Simulation summary

With r2SCAN+rVV10, we obtain for Ba2AcN2Cl in P-3m1 a net magnetic moment of 0.00 μB per atom. With r2SCAN meta-GGA, we obtain for Ac2MgO4 in I4/mmm a net magnetic moment of 0.00 μB per atom.